Ti3Ni2 in P4/mmm by DFT-r2SCAN => volume per atom 14 Å³/atom
Co3Fe5 (1 0 0) in #139, film thickness 4.0 Å by DFT-r2SCAN => vacuum work function 4.8 eV